ScF3(100) at its fivefold site, reaction Sc* + 3 F* + CH3CN(g) → Sc vacancy + ScF3(CH3CN)(g) at a top Sc atom (originally bonded to 5 F), 1.62 nm² cell / r2SCAN+rVV10 (remark: not checked against measurements; includes a rearrangement of the surface; the vacancy's form may be peculiar to r2SCAN+rVV10) / total reaction energy per atom removed 4.11 eV
the gas-phase dissociative ionization e⁻ + YH(NEtMe)2 → YH(NEtMe) + NEtMe⁺ (rearranged) + 2 e⁻ / r2SCAN-D4//ωB97X-D3(BJ) (remark: not checked against measurements) / minimum energy thermochemically required for the reaction at 0 K 8.80 eV
amorphous In-Ga oxide (In:Ga = 1:5), O atom (neighbours Ga at 1.85 Å (which has 4 O), Ga at 1.89 Å (4 O), In at 2.13 Å (5 O); 2.38 Å from the defect) at an O vacancy (charge +2; the missing O was bonded to 1 In and 2 Ga; nearest metals Ga at 1.9 Å, In at 2.2 Å, Ga at 2.3 Å, Ga at 3.2 Å and Ga at 3.3 Å) / HSE06 on r2SCAN geometries (remark: such values missed their lab check; a learned potential made the glass) / nuclear quadrupole coupling constant C_Q of ¹⁷O 6.82 MHz / EFG asymmetry parameter η 0.19
Ga2O3 in the amorphous state, O atom (of a hydroxyl; neighbours Ga at 1.86 Å (which has 4 O), Ga at 1.91 Å (5 O); H at 0.991 Å; 0.99 Å from the defect) at interstitial H (charge -1; as a hydroxyl; nearest metals Ga at 2.5 Å, Ga at 2.5 Å, Ga at 2.7 Å, Ga at 3.2 Å and Ga at 3.2 Å) / HSE06 ΔSCF on r2SCAN geometries (remark: a learned potential made the glass; metals trap two of the electrons; without the cell's charged background, about 0.2 eV higher per unit of positive charge) / EB(O 1s) − ⟨EB(O 1s, defect-free film)⟩ 0.40 eV
hydroxylated wurtzite ZnO(0001), with 5.6 bridging OH per nm², ordered monolayer of the silanetriol C4H12O3Si (O-H* + R-Si(OH)3 → O-Si(OH)2R* + H2O, R = butyl), surface density 3.7 molecules per nm², 2 in each cell / BEEF-vdW on rev-vdW-DF2 geometries (remark: this kind of calculation missed its lab check; the polar slab has an unscreened field; such changes were mostly too negative; the silanes aren't cross-linked; protons moved, so the layer isn't quite the equation's product; includes a rearrangement of the surface) / ΔΦ (vacuum level shift, no band bending) 2.12 eV
bare cubic TaN(100), distorted, etch step *NH2 + *NH → *N + NH3(g) (NH3 forming from NH2 and a neighbouring NH; once the site has reacted with 3 HCl), 1.54 nm² supercell / rev-vdW-DF2//r2SCAN+rVV10 (remark: not checked against measurements; a better way to the gas may need less; a higher saddle may lie on the way; its electronic state is in doubt; other bonds change too; the ideal slab's distortion is peculiar to this cell; the initial surface may have a lower form; the reference surface relaxed to a lower form; the saddle covers only a later part of the step) / overall barrier including desorption (largest rise from any state to a later one) 1.87 eV
GaF3 (01-12) facet at its site of sixfold coordination, reaction Ga* + 3 F* + 2 Hacac(g) → Ga vacancy + GaF(acac)2(g) + 2 HF(g) at a top Ga atom (originally bonded to 6 F), 2.01 nm² supercell / r2SCAN+rVV10 (remark: this method missed its lab check on which materials etch) / total reaction energy per atom removed 3.54 eV
vapor-phase exchange reaction of SiH(CH3)2(N(CH3)2) with AlH3 producing SiH2(CH3)(N(CH3)2) and AlH2(CH3) / transition-state theory with Eckart tunneling on r2SCAN-D4//ωB97X-D3(BJ) (remark: not checked against measurements) / log₁₀[k∞(100 °C)/(cm³ molec⁻¹ s⁻¹)] -20.5 / log₁₀[k∞(200 °C)/(cm³ molec⁻¹ s⁻¹)] -19.3 / log₁₀[k∞(300 °C)/(cm³ molec⁻¹ s⁻¹)] -18.4 / log₁₀[k∞(400 °C)/(cm³ molec⁻¹ s⁻¹)] -17.8
cubic C (space group Fd-3m), carbon–boron complex (C(i)–B(C)), charge 0, spin 1/2, about Cs symmetry, nucleus: C with 4 C at 1.35 to 1.54 Å, 1.35 Å from the atom with the most spin / DFT-HSE06 / smallest-magnitude principal value of the ¹³C hyperfine tensor -20.7 MHz / middle principal component of the carbon-13 HFC tensor (ordered by magnitude) -25.1 MHz / ¹³C hyperfine principal value Azz (largest in magnitude) -28.8 MHz / core-polarization contribution to the ¹³C isotropic hyperfine coupling constant 3.51 MHz
HfF4(-111), reaction HfH2* + 2 F* → Hf vacancy + HfH2F2(g) at a top Hf atom (originally bonded to 6 F), 1.78 nm² cell / rev-vdW-DF2//r2SCAN+rVV10 (remark: not checked against measurements) / ΔE_des of the etch product 2.70 eV
reaction Ru(CH2CHCHCH2)(PhEt)* → Ru(CH2CHCHCH)(PhEt)* + H* on Ru(0001), PhEt: ethylbenzene / rev-vdW-DF2 / net adsorbate charge at the transition state from Bader analysis -0.54 e / ZPE correction to Ea,fwd -0.15 eV
reaction SiH2Cl2* → SiHCl2* + H* on Si-terminated IrSi(011) (axes b < a < c) precovered with 4.4 PF3 per nm², supercell area of 1.57 nm² / harmonic transition-state theory on rev-vdW-DF2 (remark: this method missed its lab check on clean surfaces' barriers) / log10 of the rate constant of the forward reaction in s⁻¹ at 200 °C 4.8 / log10 of the rate constant of the forward reaction in s⁻¹ at 300 °C 5.9 / log10 of the rate constant of the forward reaction in s⁻¹ at 400 °C 6.7 / log10 of the reverse rate coefficient in s⁻¹ per surface site at 300 °C, for unit coverages of the reacting species 5.4 / log10(reaction probability per collision from the gas) at 300 °C, site blocking by the layer ignored -7.5
tetragonal HfSiO4 (space group I4_1/amd), silicon–aluminum complex (SiHf–AlSi), charge -2, spin 1/2, about C1 symmetry, nucleus: Hf with 8 O at 2.07 to 2.25 Å, 3.15 Å from the atom with the most spin / r2SCAN on HSE06 geometries / Voronoi atomic spin population ρ 0.002 electrons
orthorhombic ZrSi2 (space group Cmcm), freestanding nanowire (growth direction [100], diameter 1.32 nm), periodic Zr10Si20 cell of 30 atoms, current parallel to the wire, at 300 K / DFT-r2SCAN (remark: not checked against measurements; partly reconstructed from the ideal cut) / ballistic conductance at E − EF = -0.2 eV 5.05 G₀ / ballistic conductance at E − EF = -0.1 eV 3.14 G₀ / ballistic conductance at E − EF = +0.1 eV 4.59 G₀ / ballistic conductance at E − EF = +0.2 eV 5.71 G₀
the reaction Co(acac)3(g) + 4 SiH3Cl(g) → CoSi2(s) + 3 CH3CCH(g) + 2 SiCl2(g) + 6 CO(g) + 21/2 H2(g), acac: acetylacetonate / RPBE//rev-vdW-DF2 (remark: this method missed its lab check, putting depositions too far uphill) / ΔE_elec of reaction 13.38 eV / Gibbs reaction energy at 200 °C, all gases at 1 bar each 0.11 eV / Gibbs reaction energy at 300 °C, all gases at 1 bar each -2.25 eV / Gibbs reaction energy at 400 °C, all gases at 1 bar each -4.61 eV
α-cristobalite SiO2(101) surface with 4.9 single silanol groups per nm², band of the O-H stretch of weakly hydrogen-bonded OH bonded to Si (the lower in wavenumber of 2 such; one mode per cell) at the reacting site before the step O-H* + HfCp(NMe2)3 → O-Hf(NMe2)3* + CpH, 1.6 nm² surface cell / DFT-PBEsol / average length of the stretching bonds 0.984 Å
non-crystalline In-Ga oxide of metal composition In:Ga = 2:1, Ga atom (bonded to 4 O; 1.99 Å from the defect) at an O vacancy (charge 0; the missing O was bonded to 2 In and 1 Ga; nearest metals In at 1.7 Å, In at 1.9 Å, Ga at 2.0 Å, In at 3.6 Å and In at 3.8 Å) / LAK on r2SCAN geometries (remark: such values missed their lab check; a learned potential made the glass) / nuclear quadrupole coupling constant C_Q of ⁷¹Ga 22.8 MHz
gaseous Si(OtBu)3, name: tris(tert-butoxo)silicon / G0W0@ωB97X-D3(BJ)//ωB97X-D3(BJ) (remark: not checked against measurements) / BE of occupied level 19 (levels counted from the highest, degeneracies grouped) 18.6 eV / BE of occupied level 20 (levels counted from the highest, degeneracies grouped) 19.6 eV / BE of occupied level 21 (levels counted from the highest, degeneracies grouped) 22.4 eV / BE of occupied level 22 (levels counted from the highest, degeneracies grouped) 25.0 eV / BE of occupied level 23 (levels counted from the highest, degeneracies grouped) 30.3 eV / BE of occupied level 24 (levels counted from the highest, degeneracies grouped) 31.0 eV
c-Si, defect pair of a vanadium interstitial and a gold substitutional, spin magnetic moments of 2 and 1 μB in charge states +2 and +1, respectively / DD-r2SCAN (remark: may be a broken-symmetry spin state; such values missed their lab check) / photoluminescence linewidth at 0 K for recombination of a conduction-band electron with the defect in charge state +2 0.10 eV
cubic BN, hydrogen–magnesium complex (H(i)–Mg(B)), charge -2, atom: Mg with 1 H at 1.58 Å, 4 N at 1.81 to 1.85 Å and 1 B at 2.26 Å, part of the defect / r2SCAN ΔSCF (remark: such values missed their lab check, which had only other elements; the frozen core may make Mg's shifts 10 to 20% too large) / Mg 2p XPS chemical shift vs. Mg on the B site (q = -1) -0.79 eV / initial-state component of the Mg 2p XPS chemical shift, referenced to magnesium substituting for boron in the -1 charge state -0.69 eV / final-state contribution to the Mg 2p core-level shift relative to Mg on the B site in charge state -1 -0.10 eV
ZrO2/SiO2 on Si(001), Si atom (bonded to 1 O at 1.70 Å and 2 Si at 2.42 to 2.43 Å; 0.0 Å from the defect's centre; 0.1 Å into the Si from the Si/SiO2 interface at the channel's lower face) at a Si dangling bond (backed by two Si and one O) (charge -1; 0.1 Å into the Si from the Si/SiO2 interface at the channel's lower face) in a stack / r2SCAN ΔSCF on HSE06 geometries (remark: atoms' shifts narrowly missed their lab check; one small model of the interface; the frozen core made Si's shifts 12% too large in test molecules) / binding-energy shift of the Si 2p photoemission line from its mean position in the defect-free Si interior -0.49 eV
H2 adsorbed on Mo(321) precovered with 1.8 PhEt per nm², 1.67 nm² cell, PhEt: ethylbenzene / optB88-vdW//rev-vdW-DF2 (remark: the same calculation in rev-vdW-DF2 missed its lab check on clean surfaces; it may split as it lands; the clean surface's cell may differ in width) / change in adsorption energy relative to the clean surface (positive = weaker binding) 0.14 eV
amorphous Al2O3/amorphous InGa3Zn2O8 heterostructure, O atom (bonded to 3 Al at 1.77 to 1.84 Å; 3.1 Å from the defect's centre; 3.4 Å into the amorphous Al2O3 from the interface) at an O vacancy (charge 0; 1.2 Å into the amorphous Al2O3 from the interface) in a stack / HSE06 ΔSCF (remark: atoms' shifts narrowly missed their lab check; one small model of the interface; includes a wider rearrangement of the stack; atoms move off their sites) / O 1s chemical shift from the average binding energy in the bulk-like region of the amorphous Al2O3 in the absence of the defect 0.05 eV
InGaZnO4 (amorphous, low density, 5.24 g/cm³), O atom (bonded to 1 Ga and 3 Zn; 3.52 Å from the defect) at an O vacancy with one H 3.7 Å away (charge -1; as H on metal; the missing O was bonded to 1 In and 2 Zn; the metals nearest to the vacant site are In at 1.7 Å, Zn at 1.8 Å, Zn at 1.9 Å, Zn at 2.5 Å and Zn at 3.2 Å) / HSE06 on r2SCAN geometries (remark: such values missed their lab check; a learned potential made the glass; metals trap two of the electrons, and in HSE06 such forms are almost never as stable as charge +1) / nuclear quadrupole coupling constant C_Q of ¹⁷O -3.17 MHz
N-site-doped GaN (P63mc, [As]/([As]+[N]) = 2.78%, N_As = 1.2×10²¹ cm⁻³), neutral dopants arranged periodically, fixed undoped r2SCAN cell, without spin-orbit interaction / HSE06 on r2SCAN geometries (remark: not checked against measurements; the valence band edge is ill-defined) / energy of the lowest VBM-derived level in the doped crystal relative to the undoped VBM -0.193 eV / spectral weight in the lowest-energy level arising from valence band edge splitting 64 % / dopant-induced energy shift of the second-lowest-lying state split from the valence-band edge 0.632 eV / spectral weight of the second-lowest VBM-derived level 31 %
Si–O bond cleavage in Si(OH)F2-OSiH3 (a cluster model of SiO2) by HF in aqueous solution, etchant 1 mol dm⁻³, 1 additional explicit solvent water, associative mechanism / DLPNO-CCSD(T)/CBS//B3LYP-D4 plus ωB97M-V/SMD solvation (remark: this method missed its lab check; the change with temperature is unreliable) / base-10 logarithm of the per-bond Eyring rate in s⁻¹ at 80 °C and an etchant concentration of 1 mol L⁻¹ 2.8
tetragonal AlGaSb2 (space group P-4m2), rhenium on the gallium site (ReGa), chemically ordered alloy / G0W0 from r2SCAN + r2SCAN+rVV10 relaxation energies (remark: spin-orbit coupling matters here, and is left out; less sure for a partly filled d or f shell; not converged with the cell's size; not checked against measurements) / trap level Et − Ev (+/0) 0.25 eV
amorphous Ga-Zn oxide (Ga:Zn = 1:2), O atom (bonded to 2 Ga and 1 Zn at 1.82 to 2.00 Å), defect-free, quenched sample 5 / HSE06 on r2SCAN geometries (remark: such values missed their lab check; a learned potential made the glass) / nuclear quadrupole coupling constant C_Q of ¹⁷O 5.67 MHz
Si28B6P4O75 model of BPSG with three B and two P for every 14 Si, reaction Si-O + HCl → Si-Cl + H-O of one molecule with one Si-O bond, in the product structure for one 1.62 Å bond of the attacked SiO4 unit, selected for low transition-state energy, the leaving O bridging 2 Si at an angle of 137° / r2SCAN+rVV10 (remark: the glass is a bond-switching model) / net charge on the attacked Si by Bader partitioning 3.19 e / net Bader charge on the departing O -1.46 e / atoms-in-molecules (AIM) net charge of the molecule's chlorine -0.75 e / AIM charge on the hydrogen atom being transferred 0.66 e
cubic Fe (space group Im-3m), cleavage fracture on a (100) plane decorated with As_Fe substitutional defects, 3.22 As atoms/nm² (1 per 4 primitive surface cells), charge-neutral supercell, cleaved between atomic layers 1.39 Å apart / r2SCAN on rescaled PBEsol geometries (remark: not checked against measurements) / change in rigid work of separation per As atom relative to the pure crystal -1.20 eV / rigid-block cohesive strength estimated at the separation of maximum traction in PBEsol 28.1 GPa / relative change in peak traction with respect to the pure crystal, estimated at the PBEsol peak opening -12.9 %
monoclinic HfO2 (space group P21/c), Mg on Hf's site next to Nb on Hf's site, charge -2, spin 1/2, about C1 symmetry, nucleus: Nb with 7 O at 1.92 to 2.31 Å, part of the defect and with the most spin / PBEsol on HSE06 geometries (remark: transition-metal guests' couplings missed their lab check; much of the isotropic part may be the PAW potential's error; the PAW potential put a test molecule's isotropic part far off; the orbital term is left out, and may be large) / isotropic HFCC of niobium-93 -131 MHz
interstitial H near the interface of Si2N2O on Si(001), 0.8 Å into the amorphous Si2N2O from interface 1, bonded to 1 Si at charge +1, bonded to 1 Si at charge -1 / HISS (remark: one site in one model; includes a wider rearrangement of the stack; the same calculation in HSE06 missed its lab check) / Hubbard U of the defect level, U_eff, with q = 0 as the middle charge state 0.28 eV